Rh5Ge2Si in Pbam, orthorhombic
functional: PBEsol
density of states within about 0.4 eV of the Fermi level: 0.518 states/eV per atom

Rh2NiAl in Fm-3m, cubic
functional: r2SCAN
density of states within about 0.4 eV of the Fermi level: 0.703 states/eV per atom
spin polarisation near the Fermi level: -70.10 %
largest spin moment on one atom: 1.099 μB

IrCo2Ga in F-43m, cubic, Mn at the Co position (MnCo) (next to 4 Co and 4 Ir), 1 out of 16
functional: r2SCAN
density of states within about 0.4 eV of the Fermi level: 0.516 states/eV per atom
spin polarisation near the Fermi level: -40.18 %
largest spin moment on one atom: 3.478 μB

HfPtSe2Te2 in P-3m1, trigonal
functional: r²SCAN+rVV10
density of states within about 0.4 eV of the Fermi level: 0.168 states/eV per atom

InGaNAs in Pmm2, orthorhombic, neutral In-site vacancy (VIn), 32-atom simulation cell
functional: PBEsol
density of states within about 0.4 eV of the Fermi level: 0.109 states/eV per atom

Sn5Ge2Si5 in Pm, Pb substituting for Sn (next to 1 Ge and 3 Sn), 1 in 10
functional: BEEF-vdW
density of states within about 0.4 eV of the Fermi level: 0.130 states/eV per atom

LaInO in P4/nmm, tetragonal
functional: PBEsol
density of states within about 0.4 eV of the Fermi level: 0.426 states/eV per atom

TiNi7 in Fm-3m, cubic, Hf at the Ti position (HfTi), 1 out of 4
functional: HSE06
remark: doubtful: the cells may be in different spin or electronic states, so their differences needn't come from the stated change
density of states within about 0.4 eV of the Fermi level: 0.227 states/eV per atom
spin polarisation near the Fermi level: -28.40 %
net spin moment of the cell: 13.31 μB

TaWMo6 in P4/mmm, tetragonal, neutral Mo-site vacancy (VMo) (site 1 of 3), 32-atom simulation cell
functional: r2SCAN
density of states within about 0.4 eV of the Fermi level: 0.579 states/eV per atom

NbCr2 in P63/mmc, hexagonal
functional: PBEsol
density of states within about 0.4 eV of the Fermi level: 1.121 states/eV per atom

SrCu3O4 in Cmmm, orthorhombic
functional: PBEsol
remark: doubtful: the moment doesn't fit the electron count, so bands are partly filled on this k-mesh
density of states within about 0.4 eV of the Fermi level: 0.333 states/eV per atom
spin polarisation near the Fermi level: 4.02 %
largest spin moment on one atom: 0.189 μB

VMoPt14 in P4/mmm, neutral Pt vacancy (site 4 of 5), 32-atom cell
functional: r2SCAN
density of states within about 0.4 eV of the Fermi level: 0.955 states/eV per atom
spin polarisation near the Fermi level: 12.03 %
net spin moment of the cell: 1.821 μB
largest spin moment on one atom: 1.386 μB